DFT results

Within r2SCAN+rVV10 with HSE06 band edges, YP(100) (Fm-3m) on top of SiGe(110) (F-43m) (remark: this method failed a lab check: a barrier's change between two metals on one substrate) is found to have an n-type SBH of 0.736 eV and a p-type SBH of 0.272 eV.
TbAs(100) (Fm-3m) on top of InGaO3(11-20) (P63/mmc) was studied in r2SCAN+rVV10 with HSE06 band edges (remark: this method failed a lab check: a barrier's change between two metals on one substrate; 4f levels left out), where its n-type SBH equals 0.0738 eV and its p-type SBH equals 3.22 eV.
Within r2SCAN+rVV10 with HSE06 band edges, Pnma Ni2Si(100) on P3121 Te(10-10) (remark: this method failed a lab check: a barrier's change between two metals on one substrate) is found to have an n-type SBH of 0.223 eV and a p-type SBH of 0.189 eV.
Zr3O(0001) (R-3c) on top of MgBr2(0001) (P-3m1) was studied in r2SCAN+rVV10 with HSE06 band edges (remark: this method failed a lab check: a barrier's change between two metals on one substrate), where its n-type SBH equals 0.743 eV and its p-type SBH equals 4.72 eV.